Q: What does optB88-vdW//rev-vdW-DF2 give for Cu(111) with adsorbed CHCHO (remark: the same calculation in rev-vdW-DF2 missed its lab check)?
A: The ΔE_f (vs. CH4(g), H2O(g), H2(g)) is 3.08 eV.

Task: estimate the RPBE//rev-vdW-DF2 result for Mo(110) with adsorbed MoN(CO)2 (remark: the same calculation in rev-vdW-DF2 missed its lab check).
Answer: formation energy relative to Mo(s), CH4(g), H2O(g), NH3(g) and H2(g) 2.29 eV

Q: What does HISS give for interstitial Cl in amorphous In-Zn oxide (In:Zn = 2:1) (at a site where it rests at charge -1 as a chloride ion, with Cl bonded to Zn at 2.60 Å, In at 2.62 Å, In at 2.86 Å, Fermi level at the conduction band minimum, against ½Cl2) (remark: a learned potential made the glass; not checked against measurements; one site in one model; includes a lasting rearrangement of the glass)?
A: The formation energy in charge state -1 is -1.52 eV.

Task: estimate the HSE06 result for interstitial O in amorphous In-Ga-Zn oxide (In:Ga:Zn = 2:1:3) (at a site where it rests at charge 0 as a peroxide ion, with O bonded to In at 2.16 Å, In at 2.25 Å, In at 2.29 Å, and O bonded to Zn at 2.07 Å, Zn at 2.10 Å, Fermi level at the conduction band minimum, against ½O2) (remark: a learned potential made the glass; not checked against measurements, and a related check on crystals missed; a single hole may be bound too weakly; one site in one model; a lower form of another sort isn't counted).
Answer: formation energy in charge state -1 0.70 eV